Simulation summary

With r²SCAN+rVV10, we obtain for clean RuAl(110) with adsorbed Co(CO)3(NO) (associative (non-dissociative) adsorption at 1.00 nm⁻²) (remark: this method missed its lab check; at best metastable, as a reacted form is lower in r2SCAN+rVV10) an adsorption energy E_ads (negative = exothermic) of -4.09 eV.
Calculations on SiH2Cl2 adsorbed on Ni-terminated δ-Ni2Si(100) (axes b < a < c) precovered with 2.9 CH2CHCH2 per nm² (lateral cell area: 1.05 nm²) with optB88-vdW//rev-vdW-DF2 (remark: the same calculation in rev-vdW-DF2 missed its lab check on clean surfaces; the layer rearranges into a higher form than its reference, and a lower one may exist) yield an E_ads (negative if bound) of -1.20 eV.
With RPBE//rev-vdW-DF2, we obtain for I-precovered Ru(0001) (5.9 I per nm²) with adsorbed RuO2 (lateral cell area: 1.02 nm²) (remark: the same calculation in rev-vdW-DF2 missed its lab check on clean surfaces) an E_ads (negative if bound) of -2.39 eV and a shift in adsorption energy vs. the clean surface (positive if weaker) of 1.15 eV.
With ωB97M-V//r²SCAN+rVV10, we obtain for AlCl3 adsorbed on bare Si0.5Ge0.5(100), with buckled dimers (p(2×2)) (coverage 0.82 per nm², intact) (remark: the same calculation in r2SCAN+rVV10 missed its lab check; one random arrangement of the alloy; counts from the monomer, though the vapour can be largely dimers) an adsorption energy E_ads (negative = exothermic) of -2.17 eV.